Computed values

r2SCAN with HSE06 band edges gives the α-FeSi<sub>2</sub>/GaN(000-1) interface (remark: this method failed its lab check) an electron barrier of -0.79 eV and a hole barrier of 3.94 eV.
r2SCAN gives the Re<sub>2</sub>P/diamond(001) interface an interface energy of 4.13 J/m².